First-principles data

| formula | symmetry | method | formation energy [eV/atom] |
|---|---|---|---|
| ZrFe4As2 | P42/mnm, #136 | r2SCAN meta-GGA | -0.35 |
| C11H6ClO3P | P-1, #2 | r2SCAN+rVV10 | -0.31 |
| Ba4Zn3Si5 | P-6m2 | r2SCAN meta-GGA | -0.45 |
| WNi4Pd | F-43m | r2SCAN meta-GGA | -0.03 |